Calculated properties

Pb$_{3}$Zn$_{2}$Se$_{5}$ (R3m, No. 160) (on the lattice of Pb3Zn2S5) was studied in r2SCAN+rVV10, where its mean distance to the nearest neighbour equals 2.548 Å and its mean distance from the Se site to its first shell of neighbours equals 2.522 Å.
Te$_{4}$AsP$_{3}$Cl$_{4}$ (P3m1, No. 156) was studied in HISS+SOC (remark: doubtful: it includes the strain energy of another functional's geometry), where its energy of mixing from TeAsCl and TePCl in the P3m1 structure equals -29.75 meV/atom.
RbNbSe$_{3}$ (Cmc2$_{1}$, No. 36) was studied in r2SCANh, where its calculated band gap equals 0.54 eV.
Ta$_{2}$PtPd (Cmmm, No. 65) (+1.5% biaxial strain in the (001) plane) was studied in BLYP, where its volume equals 17.6 Å³/atom.
Within SCAN, Ni$_{2}$CuIn (P4/mmm, No. 123) (remark: doubtful) is found to have a mean Fermi velocity of 4.068 10⁵ m/s.
Within DFT-HSE06, MoSi2-type Ti$_{2}$Pd (I4/mmm, No. 139) is found to have a density of states within about 0.2 eV of the Fermi level of 0.498 states/eV per atom and a mean Fermi velocity of 5.366 10⁵ m/s.
PbZrCaSrO6 (R3, no. 146) (-0.8% strain applied along the [1-100] axis) was studied in GW (G0W0@PBEsol), where its calculated smallest direct gap equals 3.753 eV.
Within HSE12, TaPtSi (P6$_{3}$mc, No. 186) is found to have a volume of 15.3 Å³/atom.